* germanium in place of an copper atom in amorphous Cu50Zr50, averaged over the different sites: r²SCAN (remark: this method missed its lab check; a learned potential made the glass; some hops end in hardly any well; only 2 sites gave a value; sites were chosen for an easy hop of the host's atom) activation energy of the vacancy hop relative to Cu's own (barrier difference less binding) -0.19 eV
* Sb on Cu's site in amorphous Cu50Ta50, mean over sites: PBEsol on r²SCAN geometries (remark: the same calculation in r2SCAN missed its lab check; a learned potential made the glass; only 1 site gave a value; sites were chosen for an easy hop of the host's atom) activation energy of the vacancy hop relative to Cu's own (barrier difference less binding) -0.17 eV